DFT results

Calculations on RuO4 adsorbed on a full inhibitor layer of 1,2,4-triazole (bound by triazole → C2H2N3* + ½ H2; 5.4 per nm²), less one molecule per cell, on bare Cu(111) surface (1.48 nm² surface unit cell) with r²SCAN+rVV10 (remark: the inhibitors move aside, over an unknown barrier) yield a minimum O(molecule)–Cu(surface) distance of 1.96 angstrom, a vertical distance of the precursor's Ru above the undisturbed layer's highest heavy atom of -1.5 angstrom and a net charge of the adsorbed molecule by Bader charge analysis of -1.89 e.